Calculated properties

According to r2SCAN-L, Cs$_2$NaAsBr$_2$Cl$_4$ (I4/mmm) (remark: doubtful: the cell and its end members may not have kept one structure) has an energy of mixing from Cs2NaAsBr6 and Cs2NaAsCl6 in the Fm-3m structure of 5.761 meV/atom.